compound & symmetry & case & theory & remark & result \\
\hline
gaseous SbCl & - & name: antimony monochloride & B2GP-PLYP-D3(BJ)//ωB97X-D3(BJ) & not checked against measurements & vertical ionization energy 8.39 eV; adiabatic ionization energy 8.34 eV; vertical electron affinity 1.32 eV; adiabatic electron affinity 1.47 eV; anion vertical detachment energy 1.53 eV \\
LiIrIn2 & Fm-3m & at the r2SCAN equilibrium geometry & HSE06 & - & mean Fermi velocity 11.3 ×10⁵ m/s \\
a-Si3N4 with 4.3 NH2/nm² and 4.3 NH/nm² & - & RuO4 adsorbed on a full inhibitor layer of butyltrihydroxysilane (bound by Si(nBu)(OH)3 + NH2* → SiC4H11O3* + NH3; 3.4 per nm²), less one molecule per cell,, lateral cell area: 1.16 nm² & HSE06-D3(BJ)//r²SCAN+rVV10 & not checked against measurements; one patch of a glass that a learned potential made; the reference layer relaxed to a lower form; the slab has a lower form & molecular adsorption energy (negative if bound) -0.81 eV \\
fluorinated (001)-oriented m-HfO2 slab with 7.6 bridge-bonded F atoms per nm² & - & - & r²SCAN ΔSCF on r²SCAN+rVV10 geometries & its lab check passed, but had no case like this; one of several forms of this termination; the surface is metastable, as it has a lower form & core-level O 1s binding energy (interior line, about 5 Å deep, from the vacuum level, calibrated to one measured line) 536.44 eV \\
oxygen vacancy with incorporated hydrogen near the interface between amorphous Al2O3 and the amorphous In3GaZn2O8 beneath it & - & 2.6 angstroms inside the In3GaZn2O8 (amorphous) from interface 1 & r2SCAN & one site in one model; a metastable level in HSE06; the glass itself may hold the carrier; the passivant doesn't stay bonded at the defect; the same calculation in HSE06 missed its lab check & transition level above valence band of amorphous In3GaZn2O8 (+2/+1) 0.56 eV \\
a-Ga2O3 & - & Ga atom (bonded to 4 O; 3.59 Å from the defect) at an O vacancy (charge 0; the missing O was bonded to 3 Ga; nearest metals Ga at 1.4 Å, Ga at 1.5 Å, Ga at 2.3 Å, Ga at 3.2 Å and Ga at 3.6 Å) & r2SCAN & such values missed their lab check; a learned potential made the glass & quadrupole coupling C_Q of ⁷¹Ga -13.3 MHz; field-gradient asymmetry η 0.66 \\
non-crystalline In–Ga–Zn oxide with [In]:[Ga]:[Zn] = 5:1:3 & - & Ga atom (neighbours O at 1.80, 1.81, 1.82 and 1.96 Å; nearest metal Ga at 3.02 Å; 2.63 Å from the defect) at interstitial H (charge +1; as a hydroxyl; nearest metals Zn at 2.4 Å, In at 2.6 Å, Ga at 2.6 Å, In at 2.8 Å and In at 3.1 Å) & LAK on r²SCAN geometries & such values missed their lab check; a learned potential made the glass & quadrupole coupling C_Q of ⁷¹Ga 26.4 MHz; field-gradient asymmetry η 0.24 \\
short-circuited CoSi2/o-HfO2/CoSi2 heterostructure (polar Pca2_1 phase, Si-terminated electrodes, all layers (001)-oriented) & - & 8 cation planes thick, fluorite-type CoSi2 strained to fit the film, abrupt single-domain model, polarization counted from cubic fluorite, planes counted from the interface that the polarization points away from & r²SCAN+rVV10 & not checked against measurements; the electrode is strained by up to 5.6% & density of states at the Fermi level in cation plane 7 0.0056 per eV per cation; density of states at the Fermi level in cation plane 8 0.16 per eV per cation \\
isolated system of one neutral zinc atom and one neutral bismuth atom & - & unrestricted formalism, lowest electronic state obtained & scalar-relativistic Hartree-Fock & unlike r2SCAN's & net number of unpaired spins (2.2 Å apart) 3 \\
Cu_3 cluster on the clean TaC(100) surface & - & lowest-lying isomer found, unreacted with the support & r²SCAN+rVV10 & this method missed its lab check & binding energy per atom against isolated adatoms (positive if bound) 0.69 eV; energy to detach one atom as an isolated adatom 0.93 eV; energy per atom relative to the bulk metal 0.90 eV; binding energy per atom against free atoms (positive if bound) 3.24 eV \\
the gas-phase dissociative electron attachment e⁻ + Htriaz → triaz + H⁻ & - & parent molecule: 1,3-diisopropyltriazene, triaz: the neutral radical of the 1,3-diisopropyltriazenido ligand & B2GP-PLYP-D3(BJ)//ωB97X-D3(BJ) & not checked against measurements & thermochemical threshold energy at 0 K 3.44 eV \\
4H-carborundum & - & point defect Ta_i & HSE06 & a lower state may be missing; spin-orbit coupling matters here, and is left out; less sure for a partly filled d or f shell; the host's gap may be too narrow; this method missed its lab check & transition level above valence band (0/-1) 2.71 eV; transition level below conduction band (0/-1) 0.42 eV \\
the reaction SiH3* → SiH2* + H* on Si-terminated ZrSi2(021) (axes c < a < b) & - & - & optB88-vdW//rev-vdW-DF2 & not checked against measurements & reaction energy (each species adsorbed separately) -0.17 eV \\
non-crystalline In–Ga–Zn oxide with [In]:[Ga]:[Zn] = 1:1:2 & - & Zn atom (bonded to 4 O; to 5 O without the defect; 2.04 Å from the defect) at an O vacancy (charge +2; the missing O was bonded to 1 In and 3 Zn; nearest metals Zn at 2.0 Å, Zn at 2.0 Å, Zn at 2.3 Å, In at 2.4 Å and In at 3.3 Å) & HSE06 on r²SCAN geometries & such values missed their lab check; a learned potential made the glass; includes a lasting rearrangement of the glass & quadrupole coupling C_Q of ⁶⁷Zn 30.7 MHz \\
bare, unpassivated (110) RuAl & - & surface Ru atom (bonded to 6 Al and 4 Ru, and to O of the adsorbate; level with the adsorbate-free surface's top heavy atom) beside intact adsorbed Si(OEt)4, 1.00 nm⁻² coverage & r²SCAN on r²SCAN+rVV10 geometries & at best metastable, as a reacted form is lower & Bader charge of Ru (ground state) -1.54 e; Bader charge of Ru (with the core hole, counting its charge) -1.41 e \\
the gas-phase reaction Al(CH3)3 + SiH(OSiH3)3 → AlH(CH3)2 + Si(CH3)(OSiH3)3 & - & second reactant: a molecular model of a hydride; surface modeled: silica & transition-state theory with Eckart tunneling on PW6B95-D3(BJ)//ωB97X-D3(BJ) & not checked against measurements & log10 of the rate constant in cm³ molecule⁻¹ s⁻¹ (100 °C, high-pressure limit) -26.3; log10 of the rate constant in cm³ molecule⁻¹ s⁻¹ (200 °C, high-pressure limit) -24.2; log10 of the rate constant in cm³ molecule⁻¹ s⁻¹ (300 °C, high-pressure limit) -22.7; log10 of the rate constant in cm³ molecule⁻¹ s⁻¹ (400 °C, high-pressure limit) -21.6 \\
clean Si(100)-p(2×2) with buckled dimers & - & SiCl4 adsorbed, lateral cell area 1.18 nm², under 10 Pa of gas & transition-state theory on rev-vdW-DF2//r²SCAN+rVV10 & this method missed its lab check on desorption & log10 of the equilibrium fractional coverage by the intact molecule, ignoring reactions (250 °C) -8.3 \\
step W(CH3)6* + H* → W(CH3)5* + CH4* on the Si-terminated (112) facet of the tetragonal phase of WSi2 & - & - & RPBE//rev-vdW-DF2 & this method puts whole depositions too far uphill & reaction energy (each species adsorbed separately) -0.55 eV \\
intermediate of the gas-phase ligand exchange Rh(acac)(cod) + BH3 → RhH(cod) + BH2OC(CH3)(CHC(CH3)(O)) & - & singlet, with both the old and the new bonds; acac: acetylacetonate, cod: 1,5-cyclooctadiene & ωB97M-V//ωB97X-D3(BJ) & not checked against measurements & enthalpy at 298 K relative to the separated reactants -76.3 kJ/mol \\
low-density a-InGaZnO4 model with ρ = 5.53 g·cm⁻³ & - & Zn atom (neighbours O at 1.88, 1.91 and 2.00 Å; nearest metal Zn at 3.10 Å; 2.26 Å from the defect) at an O vacancy (charge +2; the missing O was bonded to 1 Ga and 2 Zn; nearest metals Zn at 2.3 Å, Ga at 2.3 Å, Ga at 3.0 Å, Zn at 3.2 Å and Ga at 3.8 Å) & r2SCAN & not checked against measurements; a learned potential made the glass; includes a lasting rearrangement of the glass; without the cell's charged background, about 0.2 eV higher per unit of positive charge; with the core hole its sign may differ & initial-state Zn 1s binding-energy shift (relative to its element's mean in the defect-free film) 1.22 eV; initial-state Zn 1s binding-energy shift (relative to the same atom without the defect) 0.95 eV \\
fluorinated wurtzite ZnO(0001), with 5.6 bridging F per nm², after adsorbing 7.4 HF per nm² & - & removal of one surface atom as ZnF2(g), 1.08 nm² cell & rev-vdW-DF2//r²SCAN+rVV10 & not checked against measurements; a rebuilt layer, which a real surface needn't reach; an upper bound; the polar slab has an unscreened field & removal energy (at the easiest site found, with any ligands taken from the surface) 2.87 eV \\
CO adsorbed on the Mo(110) surface with 8.9 preadsorbed CO per nm² & - & simulation cell of 1.12 nm² in the surface plane & r²SCAN+rVV10//rev-vdW-DF2 & the same calculation in rev-vdW-DF2 missed its lab check on clean surfaces & adsorption energy (negative if bound) -1.98 eV; change in adsorption energy from the clean surface (positive if weaker) 0.19 eV \\
gaseous Rh(Me-amd) & - & name: (N,N'-dimethylacetamidinato)rhodium & binary-encounter-Bethe (BEB) theory on Hartree-Fock orbitals with an ωB97M-V threshold & not checked against measurements; Hartree-Fock's electronic state may differ from DFT's; a ground state's spin is unsure & electron-impact ionization rate coefficient (Maxwellian electrons, kT = 2 eV) 1.2e-15 m³/s; electron-impact ionization rate coefficient (Maxwellian electrons, kT = 3 eV) 6.9e-15 m³/s; electron-impact ionization rate coefficient (Maxwellian electrons, kT = 5 eV) 3.5e-14 m³/s; electron-impact ionization rate coefficient (Maxwellian electrons, kT = 10 eV) 1.6e-13 m³/s \\
isolated system of one neutral titanium atom and one neutral chromium atom & - & unrestricted formalism, lowest electronic state obtained & scalar-relativistic MP2 & unlike r2SCAN's & net number of unpaired spins (1.3 Å apart) 0.00; net number of unpaired spins (1.8 Å apart) 0.00 \\